Calculated properties

r²SCAN molecular dynamics gives the recoil ejection of AlH from the surface of H/Al(111) at a coverage of 3.6 atoms/nm² (kick along the outward normal to the group AlH as a whole, which has 6 Al-Al bonds to the surface and whose Al lies 1.61 Å below the highest atom, 0.83 nm² cell at 0 K, one trajectory after a recoil of 3.645 eV) a perpendicular kinetic energy E⊥ of AlH at 10.19 fs of 3.55 eV, a perpendicular kinetic energy E⊥ of AlH at 21.2 fs of 3.18 eV, a perpendicular kinetic energy E⊥ of AlH at 33.24 fs of 2.42 eV, a perpendicular kinetic energy E⊥ of AlH at 46.35 fs of 1.60 eV, a perpendicular kinetic energy E⊥ of AlH at 61.75 fs of 0.96 eV and a perpendicular kinetic energy E⊥ of AlH at 85.95 fs of 0.50 eV.